Ag3TiF7 in R3m was studied in DFT (r2SCAN) (remark: signs depend on the cell's orientation), where its lattice contribution to the linear electro-optic coefficient r51 equals -3.27 pm/V, its lattice contribution to the linear electro-optic coefficient r22 equals 2.27 pm/V, its lattice contribution to the linear electro-optic coefficient r33 equals 0.74 pm/V and its lattice contribution to the linear electro-optic coefficient r13 equals -1.32 pm/V.